DFT results

CuAuK4As2 (C2/m, monoclinic) | r²SCAN | atomic volume 28.4 Å³ per atom
Au3AgPd2Cr2 (Fmmm, orthorhombic) | SevenNet-l3i5 (machine-learned potential) | atomic volume 16.8 Å³ per atom
Rh2HfLa (P4/mmm, tetragonal) | GGA-PBEsol | atomic volume 19.2 Å³ per atom
NbTaC (P3m1, trigonal) | r²SCAN | atomic volume 14.0 Å³ per atom